First-principles data

formula & symmetry & case & theory & V/N [Å³ per atom] \\
\hline
MoTiN$_{2}$ & I4$_{1}$/amd & - & SevenNet-l3i5 (machine-learned potential) & 10 \\
Al2In2PAsSb2 & Cm & -0.5% uniaxial strain along [100] & HISS & 27 \\
InRhIrHf & I-4m2 & - & HSE12s & 17 \\
AlTe & R3m & under 4 GPa & rev-vdW-DF2 & 28 \\
SnCuZr & P6$_{3}$mc & (0001) biaxial strain, ε = +1% & r²SCAN & 19 \\
HfRhPt & Imm2 & - & MS-PBEl & 16 \\
NbTaGe & Fmmm & [001] axis strained uniaxially by -2% & HSE & 17 \\
LiCdPTe4 & I-4 & -2.4% uniaxial strain along [110] & r²SCAN & 34 \\
GaHg$_{2}$AgS$_{4}$ & I-42m & - & PET-OMat-S (machine-learned potential) & 24 \\
Li$_{4}$OBr$_{2}$ & I4/mmm & - & r²SCAN-L & 15 \\
Sc$_{4}$PAsBiSb & P2/m & - & MACE-MPA-0 (machine-learned potential) & 23 \\
AlZnMgCa & F-43m & - & GGA-PBEsol & 21 \\